When BaLaZn2Si2 in P-3m1 (-2% biaxial strain in the (0001) plane) is calculated with SevenNet-l3i5 (machine-learned potential), the strain energy E_s is 6.578 meV per atom and the mean biaxial stress (tension positive) is -2.206 GPa.
When MgTe₆Zn₅ in P3m1 is calculated with r²SCAN, the directional harmonic mean hole mass ⟨1/m_h*⟩⁻¹ is 0.303 m₀.
We ran PET-OMat-S (machine-learned potential) on ordered Sn₀.₂₅Si₀.₆₂₅Ge₀.₁₂₅ in Pm and found that its polycrystalline longitudinal elastic wave velocity v_l is 5.645 km/s, its v_t (polycrystal) is 3.340 km/s and its Debye temperature from elastic constants is 380.4 K.
We ran LDA on ZrHfSe4 in C2/m and found that its computed band gap is 0.32 eV.
We ran r²SCAN on Cd₄MgS₃Te₂ in Cm and found that its directional harmonic mean hole mass ⟨1/m_h*⟩⁻¹ is 0.383 m₀, its highest Γ-point phonon frequency of the simulation cell is 341.8 cm⁻¹ and its E_mix (ref. MgCd₄Te₅ and MgCd₄S₅, both Imm2) is 34.80 meV per atom.
When Ge3As4 in I-43d (on the lattice of Zr3As4) is calculated with PET-OMat-S (machine-learned potential) (remark: without LO-TO splitting), the maximum zone-center phonon frequency (no LO-TO splitting) is 269 cm⁻¹.
When MgNa₂P₄Rb₂Zn₃ in Fmm2 is calculated with r²SCAN, the volume per atom is 23.4 Å³ per atom.
When Cu4TiTe3S in Cm is calculated with r²SCAN, the heat of formation is -0.44 eV atom⁻¹.